Simulation summary

When CH3OH adsorbed on Rh(111) precovered with 1.3 hfac per nm² (1.57 nm² cell, hfac: hexafluoroacetylacetonate) is calculated with optB88-vdW//rev-vdW-DF2 (remark: the same calculation in rev-vdW-DF2 missed its lab check on clean surfaces; the clean surface's cell may differ in width), the shift in adsorption energy vs. the clean surface (positive if weaker) is -0.53 eV.

When CH3O adsorbed on Ru(0001) precovered with 1.3 hfac per nm² (1.59 nm² cell, hfac: hexafluoroacetylacetonate) is calculated with optB88-vdW//rev-vdW-DF2 (remark: the same calculation in rev-vdW-DF2 missed its lab check on clean surfaces; the clean surface's cell may differ in width), the shift in adsorption energy vs. the clean surface (positive if weaker) is -0.23 eV.

We ran r2SCAN+rVV10//rev-vdW-DF2 on NH2NH on (CH3)3CN/Mo(321) at a precoverage of 3.0 (CH3)3CN/nm² (surface cell area 1.67 nm²) (remark: the same calculation in rev-vdW-DF2 missed its lab check on clean surfaces; the layer rearranges into a lower form than its reference; the search may have missed a lower arrangement of the layer; the clean surface's cell may differ in width) and found that its shift in adsorption energy vs. the clean surface (positive if weaker) is 0.40 eV.